Simulation summary

| Crystal | Case | Method | Remark | Result |
|---|---|---|---|---|
| clean (0001) facet of Ru | reaction MoCl5 → MoCl4* + Cl* at a full inhibitor layer of ethanol (bound by EtOH → C2H5O* + ½ H2; 5.7 per nm²), less one molecule per cell,, simulation cell cross-section 1.57 nm² | r2SCAN+rVV10 | an unconfirmed saddle; the inhibitors move aside, over an unknown barrier | Bader charge of the reacting Ru atom at the transition state 0.12 e; Bader charge of the reacting Mo atom at the transition state 1.48 e; Bader charge of the reacting Cl atom at the transition state -0.52 e |
| (111)-oriented germanium in which every top surface atom carries one Cl atom | etch step (*Ge)3GeCl + H2O(g) → (*Ge)3Ge(OH) + HCl(g) (H2O replacing Cl), supercell cross-section 1.25 nm² | r2SCAN+rVV10 | this method missed its lab check on barriers | activation barrier (from the adsorbed state) 0.84 eV; transition-state energy (relative to the separated reactants) 0.70 eV; reverse barrier (from the adsorbed products) 0.46 eV; overall barrier (largest rise from any state to a later one, desorption included) 0.84 eV |
| GaAs(110), with one OH on each top Ga and one H on each top As | etch step *AsH + HF(g) → F (on 1 Ga) + *AsH-H (HF splitting its H-F bond), 1.35 nm^2 surface supercell | RPBE//r2SCAN+rVV10 | not checked against measurements; a higher saddle may lie on the way; the surface is metastable, as it has a lower form | activation barrier (from the adsorbed state) 1.86 eV; transition-state energy (relative to the separated reactants) 1.35 eV; reverse barrier 0.67 eV |
| gaseous Zr(NMe2)2 | name: bis(dimethylamido)zirconium | ωB97M-V//ωB97X-D3(BJ) | a ground state's spin is unsure; spin-contaminated | change in the anion's energy on relaxing from the neutral's geometry -0.11 eV |
| reaction SiH2(OH)-Si(SiH3)3 + HF2⁻ (Si-Si cleavage, aqueous, Si cluster model) | 3 added explicit waters, c(etchant) = 1 mol/L, along the associative path | ωB97M-V/C-PCM//B3LYP-D4 | this method missed its lab check | Gibbs energy barrier at 25 °C (largest rise from the reactants or any minimum reached first) 50.6 kJ/mol; log10 of the Eyring rate per bond in s⁻¹ (25 °C, 1 mol/L of etchant) 3.9 |
| gas-phase reaction GaI3 + HF → GaFI2 + HI | - | r2SCAN-D4//PBE0-D3(BJ) | not checked against measurements; the saddle lies below the separated products; the barrier from the reactants' complex may be much higher | activation enthalpy at 298 K (one step, from separated reactants) 18.8 kJ/mol |
| indium interstitial in amorphous Al3O3N | q = +3, average of the lowest-energy sites of the cells | r²SCAN | this method missed its lab check; a learned potential made the glass | distance from In to its nearest atom 2.05 Å |
| gas-phase DEA reaction GaOCl + e⁻ → GaO⁻ + Cl | - | PBE0-D3(BJ)//ωB97X-D3(BJ) | not checked against measurements | thermochemical threshold energy at 0 K 1.23 eV |